First-principles data

Task: estimate the r2SCAN0 result for Ga1 Hf1 Li1 Pd1 (F-43m, #216).
Answer: computed band gap 1.88 eV

Task: estimate the r²SCAN result for Co4 Ni1 Pd1 Y6 (I4/mmm, #139) (+1.2% axial strain in the [100] direction).
Answer: cell length c 20.31 Å, ρ 6.506 g/cm³, ⟨d<sub>NN</sub>⟩ 2.921 Å, smallest first-neighbour distance of palladium 2.963 Å, longest Pd bond length in the first coordination shell 2.992 Å and avg. transverse strain ε<sub>T</sub> -0.306 %